crystal	symmetry	system	method	remark	result
Pt5Ni3	#123	Zn dopant on a Ni site (site 1 of 2), 16.7% Zn	r²SCAN	-	density of states within about 0.4 eV of the Fermi level 0.871 states/eV per atom; spin polarisation near the Fermi level -43.94 %; largest spin moment on one atom 0.957 μB
LaCo3CuC	#191	P dopant on a C site, 1 in 6	BEEF-vdW	-	density of states within about 0.4 eV of the Fermi level 0.828 states/eV per atom
Cu3AgPb2Te6	#1	-	PET-MAD-S 1.6 (machine-learned potential)	-	energy of formation -0.14 eV/atom
Ti3Ni2Si4 (001) surface	#12	20.4 Å film	HSE	doubtful: it includes the strain energy of another functional's geometry	surface energy 1.76 J/m2
barium yttrium oxide (BaY2O4)	#63	Ac dopant on a Ba site, 1 in 4	r²SCAN	-	substitution energy 0.03 eV
MoCo4Pt	#216	neutral Mo on the Pt site, 24-atom cell, from the pure elements	SevenNet-l3i5 (machine-learned potential)	-	defect formation energy -0.38 eV
Y3RuAu2	#123	neutral Ru on the Au site, 24-atom cell	TM	-	density of states within about 0.4 eV of the Fermi level 0.543 states/eV per atom
Ag3Cu2Al3 (11-20) surface	#160	7.1 Å film	HSE12s	doubtful: it includes the strain energy of another functional's geometry	surface energy 0.97 J/m2
Ca2Zn7Ga	P-4m2	neutral Ga interstitial, 30-atom cell	r²SCAN	-	density of states within about 0.4 eV of the Fermi level 0.371 states/eV per atom
Ru4Ni3	-	(100) thin film, about 8 Å thick ({221} on the underlying cubic axes), with Ir for the outermost Ru	r²SCAN	-	computed band gap 0.00 eV
ilmenite nickel titanium oxide	-	K dopant on a Ti site, 1 in 8	GGA-PBEsol	not the ground state	net spin moment of the cell 13 μB; largest spin moment on one atom 1.493 μB
ordered PbS0.125Se0.875	#47	neutral Pb monovacancy (site 2 of 4), 32-atom cell, from the pure elements	r²SCAN	doubtful	defect formation energy 2.33 eV
Ti2Ta2Ru3Cu	R3m	(11-20) surface, 10.9 Å film	GGA-PBEsol	-	surface energy 2.32 J/m2
Sc4NbCo5 (110) surface	#123	8.7 Å film	r²SCAN	-	density of states within about 0.2 eV of the Fermi level 0.622 states/eV per atom; spin polarisation near the Fermi level -6.82 %; largest spin moment on one atom 1.422 μB
Pd2B	#58	Ga dopant on a Pd site, 1 in 16	TM	doubtful: it includes the strain energy of another functional's geometry	substitution energy 1.35 eV
VAu3	P4/nmm	(101) surface, 9.1 Å film	r²SCAN	-	surface energy 1.22 J/m2
V9Mo2 (110) surface	#12	7.9 Å film	GGA-PBEsol	-	computed band gap 0.00 eV
LaAg2Sn2 (100) surface	#139	9.0 Å film	TM	-	work function 3.84 eV
BaTiP2O8	#147	-	r²SCAN	-	onset of strong absorption (10 per μm) 3.550 eV; reflectance at 589 nm 10.55 %; refractive index at 589 nm 1.962; extinction coefficient at 589 nm 0.000; refractive index at 193 nm 1.654; extinction coefficient at 193 nm 0.537
AuCuIn2Te4	Fmm2	-	GGA-PBEsol	-	volume 31.1 Å³/atom
AgCuAl3 (110) surface	#107	4.0 Å film	r2SCAN+D4	-	surface energy 1.39 J/m2
V2GaC	#194	Fe dopant on a vanadium site, 25% Fe	PBEsol+DMFT	-	largest lasting moment of a d shell in the paramagnet 0.989 μB; largest instantaneous moment of a d shell 1.943 μB
Y8RuCu2	-	(110) thin film, about 10 Å thick (on the ordered crystal's own axes)	PBEsol+SOC	-	density of states within about 0.2 eV of the Fermi level 1.216 states/eV per atom
ordered Ga0.5Al0.5P	#5	neutral P on the Ga site (site 1 of 4), 32-atom cell	r²SCAN	doubtful	net spin moment of the cell 0.222 μB; largest spin moment on one atom 0.031 μB